{"compound": "RbCuTe3", "space_group": "P-1, No. 2", "method": "r2SCAN", "ρ_calc [g/cm3]": 5.22, "energy relative to the most stable decomposition products [meV/atom]": 49, "crystal binding energy relative to isolated atoms [eV atom⁻¹]": 2.73}